[r²SCAN] Mo3Ag2OSe6 (P-62m) (remark: has imaginary modes): most imaginary phonon frequency = -318 cm-1, highest phonon frequency = 313 cm-1
[r2SCAN+rVV10] Rb3ScCl6 (Fm-3m) (remark: has imaginary modes): most imaginary phonon frequency = -61 cm-1, highest phonon frequency = 363 cm-1, highest longitudinal phonon frequency at gamma = 363 cm-1
[r²SCAN] CaSnF6 (Fm-3m) (remark: has imaginary modes): most imaginary phonon frequency = -23 cm-1, highest phonon frequency = 643 cm-1, highest longitudinal phonon frequency at gamma = 643 cm-1
[r²SCAN] SnCu3F8 (C222) (remark: has imaginary modes): most imaginary phonon frequency = -106 cm-1
[r2SCAN+rVV10] CuLaBaTeSe2 (Cmcm) (remark: has imaginary modes): most imaginary phonon frequency = -23 cm-1, highest phonon frequency = 194 cm-1, highest longitudinal phonon frequency at gamma = 194 cm-1
[r²SCAN] Cs2ZnRuC6N6 (Fm-3m) (remark: has imaginary modes): most imaginary phonon frequency = -33 cm-1, highest phonon frequency = 2212 cm-1
[r²SCAN] monoclinic BiBaO3 (C2/m) (remark: has imaginary modes): most imaginary phonon frequency = -16 cm-1, highest phonon frequency = 572 cm-1, highest longitudinal phonon frequency at gamma = 526 cm-1
[r²SCAN] Bi2WO6 (C2/m) (remark: has imaginary modes): most imaginary phonon frequency = -159 cm-1, highest phonon frequency = 976 cm-1, highest longitudinal phonon frequency at gamma = 918 cm-1
[r²SCAN] CaSrGeS4 (P21/m) (remark: has imaginary modes): most imaginary phonon frequency = -72 cm-1, highest phonon frequency = 458 cm-1, highest longitudinal phonon frequency at gamma = 458 cm-1
[r²SCAN] GaSc2F9 (P-3m1) (remark: has imaginary modes): most imaginary phonon frequency = -36 cm-1, highest phonon frequency = 689 cm-1, highest longitudinal phonon frequency at gamma = 686 cm-1
[r²SCAN] α-ZnSO4 (remark: has imaginary modes): most imaginary phonon frequency = -43 cm-1, highest phonon frequency = 1249 cm-1, highest longitudinal phonon frequency at gamma = 1249 cm-1
[r²SCAN] CaO2 (I4/mmm) (remark: has imaginary modes): most imaginary phonon frequency = -134 cm-1, highest phonon frequency = 922 cm-1
[r²SCAN] MnInZrSe3 (Cmcm) (remark: has imaginary modes): most imaginary phonon frequency = -12 cm-1, highest phonon frequency = 260 cm-1
[r2SCAN+U] NiTiF6 (Fm-3m) (remark: has imaginary modes): most imaginary phonon frequency = -49 cm-1, highest phonon frequency = 735 cm-1, highest longitudinal phonon frequency at gamma = 728 cm-1
[r²SCAN] HfIrSn (P-62m) (remark: has imaginary modes): most imaginary phonon frequency = -81 cm-1, highest phonon frequency = 236 cm-1
[r²SCAN] SrZnC2O6 (R-3) (remark: has imaginary modes): most imaginary phonon frequency = -16 cm-1, highest phonon frequency = 1560 cm-1, highest longitudinal phonon frequency at gamma = 1560 cm-1
[r²SCAN] HfNb3P6O24 (R3) (remark: has imaginary modes): most imaginary phonon frequency = -166 cm-1
[r²SCAN] Ba2ZnF8 (C2/m) (remark: has imaginary modes): most imaginary phonon frequency = -96 cm-1, highest phonon frequency = 560 cm-1, highest longitudinal phonon frequency at gamma = 558 cm-1
[r2SCAN+U] Ba2CaNi3F12 (R-3m) (remark: has imaginary modes): most imaginary phonon frequency = -93 cm-1, highest phonon frequency = 566 cm-1
[r²SCAN] RhMnGe (P-62m) (remark: has imaginary modes): most imaginary phonon frequency = -29 cm-1, highest phonon frequency = 303 cm-1
[r²SCAN] Ba2YCu2InO7 (P4/mmm) (remark: has imaginary modes): most imaginary phonon frequency = -204 cm-1, highest phonon frequency = 662 cm-1, highest longitudinal phonon frequency at gamma = 659 cm-1
[r2SCAN+rVV10] VW2Se2S4 (P3m1) (remark: has imaginary modes): most imaginary phonon frequency = -10 cm-1
[r²SCAN] Nb4Sr5O15 (P-3m1) (remark: has imaginary modes): most imaginary phonon frequency = -136 cm-1, highest phonon frequency = 877 cm-1, highest longitudinal phonon frequency at gamma = 877 cm-1
[r2SCAN+U] MoLaCa2O6 (P21/c) (remark: has imaginary modes): most imaginary phonon frequency = -70 cm-1, highest phonon frequency = 750 cm-1
[r²SCAN] hexagonal Ni2Si (remark: has imaginary modes): most imaginary phonon frequency = -71 cm-1, highest phonon frequency = 421 cm-1
[r²SCAN] NaCl3 (Pnma) (remark: has imaginary modes): most imaginary phonon frequency = -33 cm-1, highest phonon frequency = 390 cm-1, highest longitudinal phonon frequency at gamma = 390 cm-1
[r²SCAN] BeBaSiO4 (Cm) (remark: has imaginary modes): most imaginary phonon frequency = -28 cm-1, highest phonon frequency = 1064 cm-1, highest longitudinal phonon frequency at gamma = 1064 cm-1
[r²SCAN] BiSm2O2 (I4/mmm) (remark: has imaginary modes): most imaginary phonon frequency = -23 cm-1
[r²SCAN] Sr2F5 (Ibam) (remark: has imaginary modes): most imaginary phonon frequency = -24 cm-1
[r2SCAN+U] SrFe3C4O12 (R3) (remark: has imaginary modes): most imaginary phonon frequency = -191 cm-1
[r²SCAN] cubic antiperovskite Ca3GeO (remark: has imaginary modes): most imaginary phonon frequency = -43 cm-1
[r²SCAN] Zr2PdCuF11 (C2/m) (remark: has imaginary modes): most imaginary phonon frequency = -35 cm-1